At the r2SCAN level, monoclinic PbAl₂O₄ (space group #4) (temperature: 300) shows a maximum over directions of the r2SCAN lattice thermal conductivity (LTC) at 300 K of 2.37 W/m·K, a directionally averaged lattice thermal conductivity κl at 300 K for a monoisotopic composition (Peierls–Boltzmann equation, r2SCAN) of 2.20 W/m·K, a relative weight of four-phonon processes in the scattering of heat-conducting phonons at 300 K (r2SCAN Boltzmann transport) of 11.2 %, a mean free path above which phonons carry half of the heat at 300 K (Boltzmann transport, r²SCAN) of 20.3 nm, a BTE-calculated LTC along the a axis at 300 K using r2SCAN of 2.22 W/m·K and a lattice contribution to the thermal conductivity along b at 300 K (Boltzmann transport, r2SCAN meta-GGA) of 2.07 W/m·K. According to r²SCAN+rVV10, monoclinic YAl₃(BO₃)₃(OH)₃ (space group #9) has a ρ of 3.58 g/cm³, an E_compound − E_competing phases of 32 meV per atom and an E_coh of 6.18 eV/atom. At the r2SCAN level, cubic Fe₂CoRh(211) (space group #225) shows a work function Φ of 4.23 eV. According to r2SCAN, cubic ordered Cu₃Ge₀.₅Si₀.₅ (space group #225) has an E_f of 0.00 eV/atom. At the r2SCAN level, CuBS2 (space group Pmc21) shows an E_f of -0.40 eV/atom. According to an optimally tuned hybrid (PBE-based, with a spin-orbit correction), rhombohedral Ag₂TaNbO₆ (space group #146) has a calculated Eg^dir − Eg (optimally tuned hybrid) of 0.05 eV. According to r²SCAN+rVV10, monoclinic Cd₂In₄Sn₂AsP₇ (space group #8) has a magnetic moment per atom of 0.00 μ_B/atom. At the r2SCAN level, tetragonal ordered BeSe₀.₅S₀.₅ (space group #112) shows a magnetic moment per atom of 0.00 μ_B/atom.